Mo1 Nb1 S1 Se3 (#25) / r²SCAN+rVV10 / mean atomic volume: 21 A^3/atom
Mo1 S1 Se2 Te1 Ti1 (#6), superlattice period 1 + 1 / rev-vdW-DF2 / electronic density of states near the Fermi level (within about 0.4 eV): 0.364 states/eV per atom
titanium aluminide (#187), superlattice period 1 + 1 / PET-OMAD-S (machine-learned potential) / mean atomic volume: 16 A^3/atom
IrPt (R-3m), 1 + 1 superlattice / DFT-r2SCAN / electronic density of states near the Fermi level (within about 0.4 eV): 1.265 states/eV per atom / direction-averaged Drude plasma frequency: 8.480 eV / free-carrier plasma energy in the ab plane: 8.265 eV / Drude plasma energy ħω_p along the c axis: 8.895 eV / mean ρ_0 × λ over crystal directions: 4.273 10⁻¹⁶ Ω m² / ρλ perpendicular to the c-axis: 4.428 10⁻¹⁶ Ω m²
Ba2 O6 Sn1 Ta1 (#123), superlattice period 1 + 1 / DFT-r2SCAN (remark: doubtful: it includes the strain energy of another functional's geometry) / heat of formation: -2.8 eV/atom
KLiTaNbO6 (R3), 1 + 1 superlattice / DFT-PBE (remark: doubtful: the result may have an error that comes from the set-up or the analysis) / CBM effective mass: 0.85 m_0
magnesium dichloride, ultrathin sheet, 180°-twisted bilayer, Cl-on-Cl stacking / HSEsol / calculated bandgap energy: 7.2 eV
I1 P1 Zn2, ultrathin sheet, bilayer, parallel stacking, I over I / PBE+D3 / calculated min. direct gap: 0.701 eV
Hf2 Se1 Te3 (#156) / PBE+D3(BJ) / heat of formation: -0.9 eV/atom
Ge4 Hf1 Ta1 Zr2 (#47), superlattice period 2 + 2 / DFT-PBE / mean nearest-neighbour (NN) distance of hafnium for a coordination number of 4: 2.759 Å
Ni2PAs (P-6m2) / DFT-PBEsol / electronic density of states near the Fermi level (within about 0.4 eV): 0.525 states/eV per atom
Cd1 Mg1 S1 Se1 (#156) / DFT-PBEsol / CBM effective mass: 0.16 m_0
InGaTe2, sheet, two layers, turned 180°, Te over Ga / PBEsol+D3(BJ) (remark: doubtful) / CBM depth below vacuum: 3.9 eV
chalcopyrite silver aluminium selenide / PET-OMAD-S (machine-learned potential) / heat of formation: -0.6 eV/atom
Al1 Ga1 N1 P1 (#7), superlattice period 2 + 2 / DFT-PBE / heat of formation: -0.4 eV/atom
niobium gallium carbide MAX phase (#194) / DFT-PBEsol / electronic density of states near the Fermi level (within about 0.4 eV): 0.421 states/eV per atom